Compound; Space group; System; Method; Isotropic ¹⁴N hyperfine coupling a [MHz]; Axial ¹⁴N hyperfine coupling b (A∥ = a + 2b) [MHz]; Quadrupole coupling eQVzz/h of ¹⁴N [MHz]; Net spin on the atom (in its Voronoi cell) [electrons]
wurtzite AlN; P63mc; Mg on Al's site next to O on N's site, charge +1, spin 1/2, about Cs symmetry, nucleus: N with 4 Al at 1.89 to 1.90 Å, 2.92 Å from the atom with the most spin, mean of 2 alike; PBEsol on HSE06 geometries; 1.30; 2.94; 0.38; 0.056